r2SCAN + SOC predicts that valence-band holes in orthorhombic Cu2SiO3 (space group Imm2, #44) (remark: The undoped crystal's own electrons and holes change the coefficient by 10 μV/K or more up to 10¹⁸ per cm³ at 600 K and up to 10¹⁹ at 900 K, and the second set's often at heavier doping and lower temperature too. Those values, of which some even have their sign reversed, hang on the gap, and on giving electrons and holes the same relaxation time. r2SCAN usually makes a gap too narrow. HSE06 gives these bands a gap of 2.34 eV; The holes are so heavy that they may hop rather than move in bands, which the calculation assumes) has a Seebeck coefficient at 300 K (doping 1e+18 per cm³) of 768 μV/K, a Seebeck coefficient at 300 K (doping 1e+19 per cm³) of 570 μV/K, a Seebeck coefficient at 300 K (doping 1e+20 per cm³) of 374 μV/K and a Seebeck coefficient at 300 K (doping 1e+21 per cm³) of 191 μV/K.
r2SCAN gives A-type Tm2SiO5 a vibrational free energy (50 K) of 76 meV/atom, a vibrational free energy (100 K) of 74 meV/atom, a vibrational free energy (200 K) of 65 meV/atom, a vibrational free energy (298 K) of 49 meV/atom, a vibrational free energy (600 K) of -34 meV/atom and a vibrational free energy (1000 K) of -197 meV/atom.
r2SCAN + SOC predicts that Ag3CrO4Cl (space group P4/nmm) (remark: The undoped crystal's own electrons and holes change the coefficient by 10 μV/K or more up to 10¹⁸ per cm³ at 900 K, and the second set's often at heavier doping and lower temperature too. Those values hang on the gap, and on giving electrons and holes the same relaxation time. r2SCAN usually makes a gap too narrow. HSE06 gives these bands a gap of 2.25 eV) has a undoped carriers of each sign (900 K) of 1.9e+17 per cm³.
r2SCAN gives zinc-blende GaAs (space group F-43m) a largest longitudinal e of 0.28 C/m², a largest longitudinal d of 2.3 pC/N, a largest shear d of 4.0 pC/N, a size of hydrostatic d of 0.0 pC/N, a largest longitudinal g of 19.0 mV m/N and a largest thickness coupling k2 of 0.4 %.
r2SCAN+U predicts that rhombohedral MnCrTi(PO4)3 (space group R3c, #161) (absolute temperature 600 K) has a lattice thermal conductivity of 2.0 W/(m K), an isotopically pure lattice thermal conductivity of 2.0 W/(m K), a lattice thermal conductivity in 100 nm grains of 1.8 W/(m K), a lattice thermal diffusivity of 0.69 mm²/s, an isochoric heat capacity of 2.92 MJ/(m³ K) and a heat capacity weighted anharmonic linewidth percent of frequency of 6.3.
r2SCAN gives Nd(OH)2Cl (space group P21/m) a mean on site force constant (Nd) of 208 N/m, a mean on site force constant (O) of 372 N/m, a mean on site force constant (H) of 281 N/m and a mean on site force constant (Cl) of 56 N/m.
r2SCAN+U gives hexagonal LiMnBO3 (absolute temperature 600 K) a cubic forces at classical thermal displacements percent of harmonic of 22, a four phonon percent of heat carrying phonons scattering of 22 and a tunnelling percent of conductivity of 14.
r2SCAN gives trigonal K2PtF6 (space group P-3m1, #164) a rms displacement along one axis at 0 K (K) of 0.063 Å, a rms displacement along one axis at 0 K (Pt) of 0.034 Å and a rms displacement along one axis at 0 K (F) of 0.069 Å.